Simulation summary

Calculations on a neutral La vacancy defect in CaLa2Cu2O6 [I4/mmm, tetragonal] (La-rich) with DFT (r2SCAN) yield a ΔEf of 9.46 eV.
With r2SCAN+rVV10, we obtain for a neutral Mg vacancy defect in MgCdTe2 [I-42d, tetragonal] (Mg-rich) a ΔEf of 4.15 eV.
With r2SCAN+rVV10, we obtain for a neutral Ga vacancy in LaGaBi2 [P6/mmm] (Ga-rich) a ΔEf of 0.79 eV.
With DFT (r2SCAN), we obtain for a neutral Ga vacancy defect in Mn3GaC [Pm-3m, cubic] (Ga-rich) a ΔEf of 2.07 eV.
Calculations on a neutral N vacancy defect in Sc3ZnN [Pm-3m, cubic] (N-rich) with DFT (r2SCAN) yield a ΔEf of 4.99 eV.
Calculations on a neutral B vacancy defect in YBO3 [Cmcm, orthorhombic] (site 4c at 0 0.42 0.25, B-rich) with DFT (r2SCAN) yield a ΔEf of 9.77 eV.
With DFT (r2SCAN), we obtain for a neutral Al vacancy defect in Hf3Al3C5 [P63/mmc, hexagonal] (site 4f at 1/3 2/3 0.18, Al-rich) a ΔEf of 2.48 eV.
Calculations on a neutral Ge vacancy in Co2MnGe [Fm-3m] (Ge-rich) with DFT (r2SCAN) (remark: ends as Co on Ge's site beside a vacancy of Co) yield a ΔEf of 2.10 eV.